First-principles data

When *CH₃C(C)C(CH)CH₃ → *CH₃C(C)C(C)CH₃ + *H over Ru(0001) is calculated with harmonic transition-state theory on rev-vdW-DF2 (remark: this method missed its lab check on barriers), the log10 of the forward rate coefficient in s⁻¹ at 200 °C is 11.0, the log10 of the forward rate coefficient in s⁻¹ at 300 °C is 11.4, the log10 of the forward rate coefficient in s⁻¹ at 400 °C is 11.7 and the log10 of the reverse rate coefficient in s⁻¹ per surface site at 300 °C, for unit coverages of the reacting species is 8.2.
We ran harmonic transition-state theory on optB88-vdW//rev-vdW-DF2 on the formation of cyclo[CCHCHCHCHCH]* and OH* from C₆H₆* and O* on the (110) surface of molybdenum (remark: the same calculation in rev-vdW-DF2 missed its lab check on barriers) and found that its log10 k_fwd (s⁻¹ per site, unit coverages) at 200 °C is -2.8, its log10 k_fwd (s⁻¹ per site, unit coverages) at 300 °C is -0.1, its log10 k_fwd (s⁻¹ per site, unit coverages) at 400 °C is 1.9 and its log10 of the reverse rate coefficient in s⁻¹ per surface site at 300 °C, for unit coverages of the reacting species is 11.6.
We ran harmonic transition-state theory on r2SCAN+rVV10//rev-vdW-DF2 on the step in which adsorbed CCH₂CHC and adsorbed O react to give adsorbed CCHCHC and adsorbed OH on Rh(211) (remark: the same calculation in rev-vdW-DF2 missed its lab check on barriers; the slab's lower magnetic state isn't used) and found that its log10 k_fwd (s⁻¹ per site, unit coverages) at 200 °C is 4.3, its log10 k_fwd (s⁻¹ per site, unit coverages) at 300 °C is 5.9, its log10 k_fwd (s⁻¹ per site, unit coverages) at 400 °C is 6.9 and its log10 of the reverse rate coefficient in s⁻¹ per surface site at 300 °C, for unit coverages of the reacting species is 0.8.
When CH₂N(CH₂)NH₂* → CH₂NCH₂* + NH₂* on Ir(111) is calculated with harmonic transition-state theory on optB88-vdW//rev-vdW-DF2 (remark: the same calculation in rev-vdW-DF2 missed its lab check on barriers), the log10 of the forward rate coefficient in s⁻¹ at 200 °C is 4.6, the log10 of the forward rate coefficient in s⁻¹ at 300 °C is 6.4, the log10 of the forward rate coefficient in s⁻¹ at 400 °C is 7.7 and the log10 of the reverse rate coefficient in s⁻¹ per surface site at 300 °C, for unit coverages of the reacting species is 0.0.